Simulation summary

* polar orthorhombic (Pca21) HfO₂ with Ce on 6.25% of the cation sites, in-plane cell vectors of the polar phase's (111) plane scaled by -2% biaxial strain, own orientation of lowest energy, one special quasi-random Hf₃₀Ce₂O₆₄ cell: HSE06 on r2SCAN+rVV10 geometries (remark: not checked against measurements) ΔE_HOMO relative to the polar Pca2_1 film, aligned at the anions 0.00 eV, conduction band minimum relative to that of the polar Pca21 film (aligned at the anions) 0.00 eV
* polar orthorhombic (Pca21) ZrO₂ with Ce on 6.25% of the cation sites, in-plane cell vectors of the polar phase's (111) plane scaled by -1% biaxial strain, own orientation of lowest energy, one special quasi-random Zr₃₀Ce₂O₆₄ cell: HSE06 on r2SCAN+rVV10 geometries (remark: not checked against measurements) ΔE_HOMO relative to the polar Pca2_1 film, aligned at the anions 0.00 eV, conduction band minimum relative to that of the polar Pca21 film (aligned at the anions) 0.00 eV
* P42/nmc tetragonal modification of HfO₂, -1% biaxial strain relative to the polar phase's (001) plane, lowest-energy orientation for this phase: HSE06 on r2SCAN+rVV10 geometries (remark: not checked against measurements) ΔE_HOMO relative to the polar Pca2_1 film, aligned at the anions -0.14 eV, conduction band minimum relative to that of the polar Pca21 film (aligned at the anions) 0.04 eV
* polar orthorhombic (Pca21) Hf0.5Zr0.5O2 with La on 6.25% of the cation sites and compensating vacancies on 1.56% of the O sites, clamped to the polar phase's (001) plane at +3% biaxial strain, in its own lowest orientation, one quasi-random Hf15Zr15La2O63 cell: HSE06 on r2SCAN+rVV10 geometries (remark: not checked against measurements) ΔE_HOMO relative to the polar Pca2_1 film, aligned at the anions -0.03 eV, conduction band minimum relative to that of the polar Pca21 film (aligned at the anions) 0.11 eV